First-principles data

r²SCAN+U predicts that CrLi2Cl4 [C2/c] (remark: without LO-TO splitting) has a highest-frequency Γ mode without LO–TO splitting of 357 cm-1.
PBEsol+U gives scheelite-type potassium tetraoxoruthenate(VII) (remark: without LO-TO splitting) a highest-frequency Γ mode without LO–TO splitting of 889 cm-1.
r²SCAN predicts that YSGG (yttrium scandium gallium garnet) (remark: without LO-TO splitting) has a highest-frequency Γ mode without LO–TO splitting of 738 cm-1.
r²SCAN predicts that TiCr2Na2S6 [C2/m] (remark: without LO-TO splitting) has a highest-frequency Γ mode without LO–TO splitting of 369 cm-1.